DFT results

With r2SCAN on r2SCAN+rVV10 geometries, we obtain for a freestanding (001)-oriented Hf0.5Zr0.5O2 thin film 2 cation layers thick, cut from the ferroelectric orthorhombic Pca2_1 phase (each surface loses 2 O per 26 Å² cell and gains 2 F per atom lost, polar direction c, Hf and Zr ordered in alternate layers, face polarities refer to the film as cut) (remark: not checked against measurements; the film left that phase as it relaxed, and what it became depends on the search) an excess energy normalised to surface area, averaged over both sides, taking the crystal and free HF and H2O at 0 K as zero of -1.586 J/m², a relative energy ΔE with the bulk m-phase (P21/c) and isolated HF and H2O at 0 K as reference states of -1253.9 meV per cation and a vacuum level of the positively polarized surface relative to the negatively polarized surface of 0.00 eV. With PBEsol on r2SCAN+rVV10 geometries, we obtain for a freestanding (011)-oriented HfO2 thin film 8 cation layers thick, cut from the ferroelectric orthorhombic Pca2_1 phase (polar axis ∥ c, double-sided HCl adsorption at 1 per 37 Å² per face) (remark: not checked against measurements; includes the effect of the field from its faces' net charge; it may have no barrier to the lower form; only metastable) a surface excess energy per unit area relative to the parent crystal and gaseous HCl at 0 K, averaged over both sides of 0.791 J/m² and a relative energy ΔE taking the bulk m-phase (P21/c) and isolated HCl at 0 K as zero of 289.1 meV per cation. Calculations on an unsupported slab model of β-Ga2O3(001) built from 2 cation layers of the C2/m crystal (indexed with a = 12.2 Å, b = 3.0 Å, c = 5.8 Å, no adsorbates) with r2SCAN+rVV10 (remark: not checked against measurements; the film left that phase as it relaxed, and what it became depends on the search) yield a surface excess energy per unit area relative to the parent crystal, averaged over both sides of 1.170 J/m², an energy relative to the bulk β (C2/m) phase of 680.1 meV per cation and a magnitude of the vacuum-level step across the film of 0.00 eV. Calculations on a freestanding (101)-oriented ZrO2 thin film 8 cation layers thick, cut from the ferroelectric orthorhombic Pca2_1 phase (polarization along c, NH substituted for O on both surfaces, 1 per surface per 37 Å² cell) with LDA on r2SCAN+rVV10 geometries (remark: not checked against measurements; includes the effect of the field from its faces' net charge; it may have no barrier to the lower form; only metastable) yield an excess energy normalised to surface area, averaged over both sides, taking the crystal and free NH3 and H2O at 0 K as zero of 2.421 J/m², a relative energy ΔE with the bulk m-phase (P21/c) and isolated NH3 and H2O at 0 K as reference states of 740.5 meV per cation and a ΔE_rxn of the bare slab with NH3, evolving H2O, per O exchanged for NH (negative if exothermic) of 0.921 eV. Calculations on brookite TiO2(010) (Pbca, free-standing slab, 2 cation layers) (indexed with a = 9.2 Å, b = 5.4 Å, c = 5.1 Å, no adsorbates) with LDA on r2SCAN+rVV10 geometries (remark: not checked against measurements; the film left that phase as it relaxed, and what it became depends on the search) yield a surface excess energy per unit area relative to the parent crystal, averaged over both sides of 0.988 J/m² and a magnitude of the vacuum-level step across the film of 0.00 eV.